Simulation summary

Within GGA-PBEsol, WC-type VC is found to have a magnetic moment of 0.27 μB/atom.
Within r²SCAN, TlNb2VO8 (C2/c) is found to have a magnetic moment of 0.00 μB/atom.
Within GGA-PBEsol, Fe3C (Pnma) (-1.5% biaxial strain in the (100) plane) is found to have a magnetic moment of 1.28 μB/atom. Experimentally, unstrained Fe3C (cementite, Pnma) has a saturation moment per atom of 1.2 μB (291 K, average per Fe atom at 18 C).
Cr3NiB6 (Amm2) was studied in GGA-PBE, where its magnetic moment equals 0.00 μB/atom.